Simulation summary

crystal	case	theory	remark	formation energy (charge 0) [eV]
N_O in low-density a-InGaZnO₄ (5.53 g/cm³)	on the oxygen site formerly bound to zinc at 1.82 Å, gallium at 1.90 Å and indium at 2.21 and 2.49 Å, Fermi energy at the conduction band edge, with respect to ½N₂ and ½O₂	HISS	a learned potential made the glass; not checked against measurements, and a related check on crystals missed; a single hole may be bound too weakly; one site in one model	4.77